Calculated properties

According to PBEsol on HSE06 geometries, Pd on Ga's site in beta-Ga2O3 (C2/m) (charge 0, spin 1/2, on the Ga site with 6 O at a mean 2.00 Å, about C1 symmetry, nucleus: O with 3 Ga at 1.85 to 2.02 Å and 1 Pd at 2.23 Å, 2.23 Å from the atom with the most spin) has an isotropic part of the ¹⁷O hyperfine tensor of -70.5 MHz, a ¹⁷O dipolar hyperfine coupling T (A∥ = a_iso + 2T) of -20.7 MHz, a ¹⁷O quadrupolar coupling constant C_Q of -2.37 MHz and a ∫(ρ↑ − ρ↓) dV over the atom's Voronoi cell of 0.132 electrons.
At the DFT-HSE06 level, C on the O site complexed with Ca on the Al site in α-aluminum oxide (R3̄c) (charge 0, spin 1/2, about C1 symmetry, nucleus: O with 3 Al at 1.82 to 2.07 Å, 2.38 Å from the atom with the most spin) (remark: this charge is never the stable one) shows an isotropic part of the ¹⁷O hyperfine tensor of -77.9 MHz, a ¹⁷O dipolar hyperfine coupling T (A∥ = a_iso + 2T) of -19.1 MHz, a ¹⁷O quadrupolar coupling constant C_Q of 2.48 MHz, a quadrupolar asymmetry parameter η_Q of 0.65, a ∫(ρ↑ − ρ↓) dV over the atom's Voronoi cell of 0.115 electrons and an atomic s spin population ρ_s (PAW sphere) of 0.010 electrons.
At the PBEsol on HSE06 geometries level, W on the Hf site complexed with an O self-interstitial in monoclinic hafnia (P2₁/c) (charge -1, spin 1/2, about C1 symmetry, nucleus: O with 1 W at 2.01 Å, 2 Hf at 2.14 to 2.22 Å and 1 O at 2.26 Å, part of the defect, 2.01 Å from the atom with the most spin) shows an isotropic part of the ¹⁷O hyperfine tensor of -2.98 MHz, a ¹⁷O dipolar hyperfine coupling T (A∥ = a_iso + 2T) of -6.49 MHz, a ¹⁷O quadrupolar coupling constant C_Q of -3.22 MHz and a ∫(ρ↑ − ρ↓) dV over the atom's Voronoi cell of 0.041 electrons.
At the DD-PBE0 on HSE06 geometries level, Sc on the Zr site complexed with an O vacancy defect in monoclinic zirconium dioxide (charge 0, spin 1/2, on the O site with 3 Zr at a mean 2.09 Å, about C1 symmetry, nucleus: O with 4 Zr at 2.11 to 2.28 Å, 4.97 Å from the atom with the most spin) shows an isotropic part of the ¹⁷O hyperfine tensor of -6.26 MHz, a ¹⁷O dipolar hyperfine coupling T (A∥ = a_iso + 2T) of -1.23 MHz and a ∫(ρ↑ − ρ↓) dV over the atom's Voronoi cell of 0.009 electrons.
At the r²SCAN on HSE06 geometries level, Sc on Mg's site next to a vacancy of Mg in MgO (Fm-3m) (charge +2, spin 3/2, about C2v symmetry, nucleus: O with 6 Mg at 2.08 to 2.14 Å, 2.93 Å from the atom with the most spin, mean of 4 alike) (remark: in a test radical the isotropic part was over 25% off the all-electron value) shows an isotropic part of the ¹⁷O hyperfine tensor of -1.49 MHz and a ¹⁷O dipolar hyperfine coupling T (A∥ = a_iso + 2T) of -2.33 MHz.
At the DD-PBE0 on HSE06 geometries level, Cr on the Si site in disilicon dinitride oxide (Cmc2₁) (charge +1, spin 1/2, about C1 symmetry, nucleus: O with 1 Si at 1.65 Å and 1 Cr at 1.70 Å, 1.7 Å from the atom with the most spin) shows an isotropic part of the ¹⁷O hyperfine tensor of 3.60 MHz, a ¹⁷O dipolar hyperfine coupling T (A∥ = a_iso + 2T) of -6.20 MHz, a ¹⁷O quadrupolar coupling constant C_Q of -4.14 MHz and a ∫(ρ↑ − ρ↓) dV over the atom's Voronoi cell of 0.010 electrons.
According to r²SCAN on HSE06 geometries, Al on the Hf site complexed with F on the O site in ordered Hf₀.₅Zr₀.₅O₂ (Pc) (polar orthorhombic phase, Hf and Zr in alternate (001) planes, charge +1, spin 1/2, on the O site with 2 Hf and 1 Zr at a mean 2.11 Å, about C1 symmetry, nucleus: O with 2 Hf at 2.01 to 2.20 Å and 1 Zr at 2.16 Å, 2.72 Å from the atom with the most spin) (remark: a lower, rearranged state exists; in a test radical the isotropic part was over 25% off the all-electron value) has an isotropic part of the ¹⁷O hyperfine tensor of -7.33 MHz and a ¹⁷O dipolar hyperfine coupling T (A∥ = a_iso + 2T) of -7.46 MHz.
According to DFT-HSE06, Hf on the Ge site complexed with Si on the Ge site in α-quartz germania (P3₁21) (charge +1, spin 1/2, about C1 symmetry, nucleus: O with 1 Si at 1.69 Å and 1 Hf at 2.10 Å, with the most spin) (remark: HSE06, which gave the structure, may spread the hole too far) has an isotropic part of the ¹⁷O hyperfine tensor of -44.9 MHz, a ¹⁷O dipolar hyperfine coupling T (A∥ = a_iso + 2T) of -115 MHz, a ¹⁷O quadrupolar coupling constant C_Q of -12.6 MHz, a quadrupolar asymmetry parameter η_Q of 0.51, a ∫(ρ↑ − ρ↓) dV over the atom's Voronoi cell of 0.759 electrons and an atomic s spin population ρ_s (PAW sphere) of 0.011 electrons.
According to DFT-HSE06, Ge on the La site complexed with a H interstitial defect in A-type lanthana (charge +1, spin 1/2, about Cs symmetry, nucleus: O with 1 Ge at 1.93 Å and 3 La at 2.53 to 2.58 Å, 1.93 Å from the atom with the most spin, mean of 2 alike) (remark: this charge is never the stable one) has an isotropic part of the ¹⁷O hyperfine tensor of -107 MHz, a ¹⁷O dipolar hyperfine coupling T (A∥ = a_iso + 2T) of -21.7 MHz, a ¹⁷O quadrupolar coupling constant C_Q of -4.60 MHz, a quadrupolar asymmetry parameter η_Q of 0.13, a ∫(ρ↑ − ρ↓) dV over the atom's Voronoi cell of 0.146 electrons and an atomic s spin population ρ_s (PAW sphere) of 0.013 electrons.
According to DFT-HSE06, Al on the Si site complexed with antisite Si on the Hf sublattice in hafnon (hafnium orthosilicate) (charge 0, spin 1/2, about C1 symmetry, nucleus: O with 2 Si at 1.64 to 1.93 Å and 1 Hf at 2.19 Å, 2.48 Å from the atom with the most spin) (remark: a lower, rearranged state exists) has an isotropic part of the ¹⁷O hyperfine tensor of -9.97 MHz, a ¹⁷O dipolar hyperfine coupling T (A∥ = a_iso + 2T) of -2.62 MHz, a ¹⁷O quadrupolar coupling constant C_Q of 4.41 MHz, a quadrupolar asymmetry parameter η_Q of 0.43, a ∫(ρ↑ − ρ↓) dV over the atom's Voronoi cell of 0.014 electrons and an atomic s spin population ρ_s (PAW sphere) of 0.001 electrons.
At the DD-PBE0 on HSE06 geometries level, W on the In site in IGZO (P2/m) (Ga and Zn ordered in rows, charge +1, spin 1, on the In site with 6 O at a mean 2.19 Å, about C2h symmetry, nucleus: O with 1 Ga at 1.99 Å, 1 W at 2.12 Å and 2 In at 2.24 Å, 2.12 Å from the atom with the most spin, mean of 2 alike) (remark: sensitive to the k-mesh) shows an isotropic part of the ¹⁷O hyperfine tensor of 0.35 MHz, a ¹⁷O dipolar hyperfine coupling T (A∥ = a_iso + 2T) of 1.70 MHz, a ¹⁷O quadrupolar coupling constant C_Q of 1.60 MHz and a ∫(ρ↑ − ρ↓) dV over the atom's Voronoi cell of 0.059 electrons.
At the DFT-HSE06 level, Be on In's site in bixbyite In2O3 (Ia-3) (charge +1, spin 1, on the In site with 6 O at a mean 2.19 Å, about C1 symmetry, nucleus: O with 3 In at 2.14 to 2.27 Å, with the most spin, mean of 2 alike) (remark: a lower, rearranged state exists) shows an isotropic part of the ¹⁷O hyperfine tensor of -25.3 MHz, a ¹⁷O dipolar hyperfine coupling T (A∥ = a_iso + 2T) of -63.8 MHz, a ¹⁷O quadrupolar coupling constant C_Q of -13.0 MHz, a quadrupolar asymmetry parameter η_Q of 0.07, a ∫(ρ↑ − ρ↓) dV over the atom's Voronoi cell of 0.862 electrons and an atomic s spin population ρ_s (PAW sphere) of 0.013 electrons.